DFT results

Within hybrid DFT (HSE06), Zn2HgSe2Te in Cm is found to have a mean distance d_avg of the 4 nearest atoms from the Zn site of 2.545 Å.